HSE06@PBE predicts that Ca2BiNbO6 in Amm2 has a calculated smallest direct gap of 4.527 eV.